DFT results

r²SCAN ΔSCF on r²SCAN+rVV10 geometries predicts that a C atom (in a molecule with no bond to the surface; bonded to 3 H and N; one of 2 alike) of intact adsorbed Me2NNH2 on (101) face of alpha-cristobalite SiO2 carrying 4.9 hydroxyls per square nanometre as single silanols (coverage 0.61 per nm²) (remark: not checked against measurements) has a core-level C 1s binding-energy shift (relative to C bonded to 3 H and N in gaseous Me2NNH2, a mean over 2 such atoms) of 0.56 eV, an initial-state part of the C 1s shift (relative to C bonded to 3 H and N in gaseous Me2NNH2, a mean over 2 such atoms) of 1.19 eV and a final-state (screening) part of the C 1s shift (relative to C bonded to 3 H and N in gaseous Me2NNH2, a mean over 2 such atoms) of -0.63 eV.
r²SCAN ΔSCF on r²SCAN+rVV10 geometries predicts that a C atom (in C11H24N3Zr; bonded to H, 2 C and Zr) of reacted ZrCp(NMe2)3 (turned into C11H24N3Zr (with H from the slab, on Hf and O)) on hydroxylated monoclinic HfO2(001) surface (7.6 bridging OH/nm²) (coverage 0.95 per nm²) (remark: not checked against measurements; other products may be lower) has a shift in C 1s binding energy relative to the C with H, 2 C and Zr neighbours in gaseous ZrCp(NMe2)3 of -1.29 eV, an initial-state part of the C 1s shift (relative to C bonded to H, 2 C and Zr in gaseous ZrCp(NMe2)3) of -0.12 eV and a final-state (screening) part of the C 1s shift (relative to C bonded to H, 2 C and Zr in gaseous ZrCp(NMe2)3) of -1.17 eV.